Computed values

compound, space group, system, functional, remark, result
Ti₄FeCu₃, P4/mmm, -, EAM (force field), -, second-order elastic constant C44 86.68 GPa; Poisson's ratio (Voigt–Reuss–Hill average) 0.348
ytterbium oxychloride (YbOCl), R3̄m, -, HSE06+BSE, -, EB of the lowest-lying direct exciton 0.944 eV; first bright exciton energy EX 5.832 eV; n at 589 nm including e–h interaction 1.982
C2H4N4, P21/c, -, HSE06+D3(BJ), doubtful: it includes the strain energy of another functional's geometry, formation enthalpy -0.05 eV/atom
α-oxygen, -, -, vdW-DF-cx, -, highest spin moment of any atom 0.809 μ_B
BaCuSb, P6₃/mmc, -, vdW-DF-cx, -, cell volume per atom 28.2 Å³ per atom
Na₃MnCl₅, I4/mcm, -, PET-OMat-S (machine-learned potential), without LO-TO splitting, highest phonon wavenumber at q = 0 (without LO–TO splitting) 315 1/cm
lead metasilicate (PbSiO₃), Pm3̄m, -, DFT (PBEsol), -, CBM effective mass 0.30 m₀
HfTiPtS₆, Cm, -, DFT (r2SCAN), -, calculated band gap Eg 0.96 eV
CaCu₃O₄, Cmmm, -1% uniaxial strain along [010], WC, -, DOS within ~0.2 eV of EF 0.375 states/eV per atom; highest spin moment of any atom 0.000 μ_B
Hf₂Mn₃Ir, R3̄m, spins up-up-down, AM05, doubtful: it includes the strain energy of another functional's geometry, E − E(FM start) -21.36 meV per Mn atom
Rh₄Cu₆NiRu, P1̄, -, PET-OMat-S (machine-learned potential), -, bulk elastic modulus 182 GPa
Ba2SbTaO6, R-3, at 6 GPa, DFT (r2SCAN), -, CBM effective mass 0.48 m₀